At the HSE06 level, a F-on-S substitution (FS) in Cu2SrGeS4 (P3221) (6c position, (x, y, z) = (0.04, 0.53, 0.95)) shows a transition level above valence band (+1/-1) of 1.15 eV and a transition level below conduction band (+1/-1) of 1.23 eV. According to r2SCAN+rVV10, the (10-13) surface of InSiSe3 (P-31m) (ending in Se over Se, half a plane of Si, Se, In, Se and Se, from the bulk band edges) has an ionization energy of 6.07 eV.